At the PBE level, the (101̄0) surface plane of hexagonal Zn₃SSe₂ [P6₃mc, #186] (film thickness 3.4 Å) shows a conduction band minimum below the vacuum level of 3.45 eV.
According to MS2, alpha-SnSe [Pnma] (remark: doubtful: it includes the strain energy of another functional's geometry) has a formation energy of -0.41 eV/atom. As measured, it has a formation enthalpy of -0.477 eV/atom (298 K).
At the PBE+D3 level, the (010) surface plane of monoclinic BiSbSeTe₂ [Cm, #8] (film thickness 6.4 Å) shows an IP of 4.37 eV.
According to r2SCAN, the (110) surface plane of zincblende SiGe (9.8 Å thick hydrogen-passivated film) has a calculated electronic band gap of 1.31 eV. In the lab, Si0.5Ge0.5 (alloy, amorphous) shows an optical gap of 1.45 eV (film, hydrogenated a-Si,Ge:H, about 50 at.% Ge, glow discharge, Tauc plot).
At the PBEsol level, the (010) surface plane of α-CV₂ (film thickness 11.4 Å) shows an average DOS within approximately ±0.2 eV of the Fermi level of 0.812 states/eV per atom.
According to PBEsol, a neutral missing Nb atom (v_Nb) in hexagonal MoNbTe₄ [P6̄m2, #187] (24-atom cell, chemical potentials of the pure elements) (remark: doubtful: it includes the strain energy of another functional's geometry) has an energy of formation of 2.78 eV.
At the r2SCAN level, the (11-20) surface of PbMgSeTe [R3m] (6.4 Å film) shows a calculated electronic band gap of 1.01 eV.
According to PBE, a substitutional Mo impurity at the Ti site (Mo_Ti) in rhombohedral TiNbCN [R3m, #160] (1 out of 7) has an average DOS within approximately ±0.4 eV of the Fermi level of 0.364 states/eV per atom.